Simulation summary

crystal; system; method; remark; Ga 2p3/2 XPS peak position on a binding-energy scale zeroed at the adsorbate-free surface's vacuum level and calibrated with one measured line [eV]
amorphous InGaZnO4 surface with OH at an areal density of 6.9 nm⁻²; "surface Ga atom (bonded to 3 O, and to C of the adsorbate; 2.0 Å below the adsorbate-free surface's top heavy atom) beside reacted AlEt3 (split into C4H10Al (on O) and C2H5 (on Ga)), adsorbed at a surface density of 0.86 × 10¹⁴ per cm²"; PBEsol ΔSCF on r²SCAN+rVV10 geometries; "its lab check passed, but had no case like this; one small patch, and a learned potential made the glass; the surface is metastable, as it has a lower form; its calibration, in a metal, may not carry over; other products may be lower"; 1121.41